DFT results

1. Al2MgBaSi in #44, (0 1 0)-oriented surface, 9.2 Å thick film: r2SCAN+D3(BJ) (remark: doubtful) density of states within about 0.2 eV of the Fermi energy 0.569 states/eV per atom
2. Sc2Se3 in Fddd: GGA-PBEsol formation energy -1.7 eV atom⁻¹